{"formula": "InAl2AsSb2", "sg": "Cm", "case": "(010) surface, 8.7 Å film", "xc": "PBE+D4", "remark": "doubtful: it includes the strain energy of another functional's geometry", "surface energy γ [J m-2]": 0.67}
{"formula": "příbramite (CuSbSe2)", "sg": "Pnma", "case": "(010)-oriented surface, 4.0 Å film", "xc": "DFT-PBE", "surface energy γ [J m-2]": 0.12}
{"formula": "anhydrite (CaSO4)", "sg": "Cmcm", "case": "(001) surface, 10.5 Å film", "xc": "r²SCAN+D3(BJ)", "remark": "doubtful: it includes the strain energy of another functional's geometry", "surface energy γ [J m-2]": 0.56}
{"formula": "monoclinic Ge2STe", "sg": "Cm", "case": "(010)-oriented surface, 6.0 Å film", "xc": "PET-OMat-S (machine-learned potential)", "surface energy γ [J m-2]": 0.32}
{"formula": "tetragonal Mn2FeNi intermetallic", "sg": "P4mm", "case": "(110)-oriented surface, 3.5 Å film", "xc": "PET-OMat-S (machine-learned potential)", "surface energy γ [J m-2]": 2.43}
{"formula": "tetragonal FeCo2 intermetallic", "sg": "I4/mmm", "case": "(001)-oriented surface, 15.9 Å film", "xc": "PET-OMat-S (machine-learned potential)", "surface energy γ [J m-2]": 2.69}
{"formula": "rhombohedral Hf2NP", "sg": "R-3m", "case": "(11-20)-oriented surface, 6.8 Å film", "xc": "DFT-PBE", "surface energy γ [J m-2]": 1.65}
{"formula": "monoclinic Ru2GeSi", "sg": "P2_1", "case": "(100)-oriented surface, 9.6 Å film", "xc": "MACE-MPA-0 (machine-learned potential)", "surface energy γ [J m-2]": 1.75}
{"formula": "orthorhombic NiFe intermetallic", "sg": "Pmma", "case": "(001)-oriented surface, 17.2 Å film", "xc": "DFT-r2SCAN", "surface energy γ [J m-2]": 2.10}
{"formula": "ScInN2", "sg": "C2/m", "case": "(010) surface, 4.8 Å film", "xc": "vdW-DF-cx", "remark": "doubtful: it includes the strain energy of another functional's geometry", "surface energy γ [J m-2]": 2.59}
{"formula": "δ-TiN", "case": "(110)-oriented surface, 8.9 Å film", "xc": "MEAM (force field)", "surface energy γ [J m-2]": 3.25}
{"formula": "orthorhombic HfZrO4 (hafnium zirconium oxide)", "sg": "Pmmn", "case": "(010)-oriented surface, 5.3 Å film", "xc": "DFT (LDA)", "surface energy γ [J m-2]": 2.05}